Within rev-vdW-DF2, the SiHCl3* → SiCl3* + H* step on Si-terminated CoSi2(111) at a CH2CHCH2 precoverage of 6.3 nm⁻² (cell cross-section 1.12 nm^2) (remark: the barrier may be too high, as the path starts above the reactants' lowest state; the surface itself rearranges; the layer rearranges into a higher form than its reference, and a lower one may exist; the search may have missed a lower arrangement of the layer; the barrier may be too low, as DFT didn't follow the whole path) is found to have a Si–H distance in the transition state, breaking bond of 2.12 Å, a magnitude of the imaginary vibrational wavenumber at the saddle point, slab kept rigid of 1029 1/cm, a q_Bader(ads) at the TS of -0.42 e and a zero-point energy contribution to the forward activation barrier of -0.13 eV.

the reaction SiH4* + Br* → SiH3* + HBr* on Si-terminated tetragonal WSi2(112) precovered with 6.4 Br per nm² (cell cross-section 1.24 nm^2) was studied in rev-vdW-DF2 (remark: the layer has a lower arrangement that the search missed; the barrier may be too high, as the path starts above the reactants' lowest state; the surface itself rearranges; the layer rearranges into a higher form than its reference, and a lower one may exist), where its Si–H distance in the transition state, breaking bond equals 1.82 Å, its d(H–Br) at the transition state for the incipient bond equals 1.87 Å, its magnitude of the imaginary vibrational wavenumber at the saddle point, slab kept rigid equals 686 1/cm, its q_Bader(ads) at the TS equals -0.27 e and its zero-point energy contribution to the forward activation barrier equals -0.10 eV.